Calculated properties

La2AsSe (I41/amd, no. 141) by MS1 -> D(E) averaged from about 0.4 eV below to about 0.4 eV above E_F 0.402 states/eV per atom
GeSiCSn (I212121), neutral Si-on-C antisite, 32-atom cell, from the pure elements by DFT (r2SCAN) -> defect formation enthalpy ΔH_f 0.05 eV
Pb3ZnSTe2Se (Pm, no. 6) by hybrid DFT (HSE06) -> theoretical band gap 1.22 eV
Ca2MgO3 (calcium magnesium oxide) (Immm, no. 71) by rigid-ion Morse (force field) -> mean atomic volume 12.3 Å3/atom
Zr2O (zirconium oxide) (Pnnm, no. 58), (010)-oriented surface, film 8.5 angstroms in thickness by HSEsol (remark: doubtful: it includes the strain energy of another functional's geometry) -> surface energy γ 2.78 J/m2
SrCuBi intermetallic (R3m, no. 160), Ag_Cu (7-fold site), 1 out of 8 by DFT (PBEsol) -> D(E) averaged from about 0.4 eV below to about 0.4 eV above E_F 0.218 states/eV per atom
Pt4S3Se5 (Pm, no. 6), 2D form, thickness 1 layer by HSE12s (remark: doubtful) -> electron affinity 4.25 eV
In5GaSe3S3 (P3m1, no. 156) by HSE06+D3 -> theoretical largest gap near E_F 1.487 eV, theoretical energy of the lowest unoccupied state relative to the highest occupied state 1.487 eV
Hf3Ta2NbC6 (P3m1), Zr substituting for Hf (site 2 of 3), 1 in 9 by OFR2 (remark: doubtful: it includes the strain energy of another functional's geometry) -> substitution energy 0.22 eV
NaMnBi (P4/nmm), neutral Bi vacancy, 24-atom cell, from the pure elements by hybrid DFT (HSE06) (remark: doubtful: it includes the strain energy of another functional's geometry) -> defect formation enthalpy ΔH_f 2.75 eV
Sc4RuPd3 intermetallic (P4/mmm, no. 123), (110)-oriented surface, film 6.8 angstroms in thickness by DFT (r2SCAN) -> mean nearest-neighbour distance 2.729 Å, slab thickness between the outermost nuclei 4.630 Å, shortest interatomic distance 2.622 Å
La2PbO5 (lanthanum lead oxide) (Pbam, no. 55) by HISS -> compression modulus 159 GPa
CuI3 (P-1) by SCAN+rVV10 -> D(E) averaged from about 0.4 eV below to about 0.4 eV above E_F 0.523 states/eV per atom
RhCo2 intermetallic (P4/nmm, no. 129), (100)-oriented surface, film 5.2 angstroms in thickness by DFT (PBEsol) -> surface energy γ 2.74 J/m2
YPt4Ga2Al intermetallic (R-3m, no. 166), Pd_Pt (4-fold site), 1 out of 16 by PET-OMAD-S (machine-learned potential) -> substitution energy 0.35 eV
CaAg2In (P63/mmc), (10-10) surface, 8.2 Å film by DFT (r2SCAN) -> mean nearest-neighbour distance 2.892 Å, slab thickness between the outermost nuclei 6.576 Å, shortest interatomic distance 2.762 Å
SrCaAuAl intermetallic (Amm2, no. 38), Va_Ca (q = 0), 24-atom host supercell, chemical potentials taken from the elemental phases by hybrid DFT (HSE06) (remark: doubtful: it includes the strain energy of another functional's geometry) -> defect formation enthalpy ΔH_f 1.75 eV
TaWN (tantalum tungsten nitride) (P31m, no. 157) by DFT (PBEsol) -> mean atomic volume 12.6 Å3/atom
Hf4SSe6Te (Cm, no. 8), 2D form, number of layers: 2 by HSE06+D3 -> electron affinity 4.83 eV
Mo3S3Br (R-3), neutral Mo vacancy, 28-atom cell by SOGGA11 -> D(E) averaged from about 0.4 eV below to about 0.4 eV above E_F 0.434 states/eV per atom
Sc2V2GeSi (P4mm, no. 99), Hf_Sc (5-fold site), 25% Hf-doped by DFT (LDA) -> D(E) averaged from about 0.4 eV below to about 0.4 eV above E_F 0.845 states/eV per atom, total spin moment m_s of the cell 0.000 Bohr magnetons, largest local magnetic moment (spin contribution) 0.000 Bohr magnetons
Al4CO4 (Cmc21, no. 36), Pb_Al (site 3 of 3), 6.25% Pb-doped by DD-r2SCANH (remark: doubtful) -> theoretical largest gap near E_F 3.206 eV
Cd5SSe4 (100) surface (I-4, no. 82), film 9.5 angstroms in thickness by vdW-DF2 (remark: doubtful: it includes the strain energy of another functional's geometry) -> surface energy γ 0.65 J/m2
ScMnS2 (P4/mmm) by r2SCAN+SOC -> theoretical band gap 0.00 eV
BaGa4 (I4/mmm), Sr substituting for Ba, 1 in 5 by DFT (r2SCAN) -> D(E) averaged from about 0.4 eV below to about 0.4 eV above E_F 0.238 states/eV per atom
Fe, (0001)-oriented slab, ≈8 Å thick, Fe → Ag substitution at the outermost Fe sites by hybrid DFT (HSE06) (remark: doubtful) -> WF 4.60 eV
Sn6Ge5Si5 (P3m1), Sb substituting for Ge (site 3 of 5), 1 in 15 by DFT (PBEsol) -> substitution energy 0.54 eV
Mg2Zn4S5Se (Cm), neutral S vacancy (site 5 of 5), 36-atom cell, from the pure elements by hybrid DFT (HSE06) -> defect formation enthalpy ΔH_f 4.00 eV
ThCrS3 (thorium chromium sulfide) (Pnma, no. 62), (100)-oriented surface, film 7.1 angstroms in thickness by hybrid DFT (HSE06) (remark: not the ground state) -> magnetization M 0.80 μ_B/atom
Sc5In2AlN8 (scandium indium aluminum nitride) (P2/m, no. 10) by hybrid DFT (HSE06) -> theoretical largest gap near E_F 2.333 eV, theoretical energy of the lowest unoccupied state relative to the highest occupied state 2.333 eV
Mo2WPt6Ni3 intermetallic (Cmmm, no. 65) by EAM (force field) -> mean atomic volume 14.3 Å3/atom
SrCaAuAg intermetallic, (110)-oriented slab, ≈8 Å thick, Ag → Hg substitution at the outermost Ag sites by hybrid DFT (HSE06) -> WF 2.79 eV